Computed values

monoclinic Ba3Ca2Si2N6 (space group C2/c), H_i center, in the growth that favours it most by r²SCAN with HSE06 band edges (remark: further charges may be stable) -> formation energy E_f of the defect with charge +1 for a Fermi level at the top of the valence band -0.57 eV, formation energy E_f of the defect with charge -1 for a Fermi level at the top of the valence band 2.39 eV